Calculated properties

Crystal & Space group & Method & Average atomic basin volume of tin from Bader analysis [Å3] & Average atomic basin volume of fluorine from Bader analysis [Å3] \\
\hline
tin(IV) fluoride & I41/a, tetragonal & r2SCAN meta-GGA & 8.9 & 12.5 \\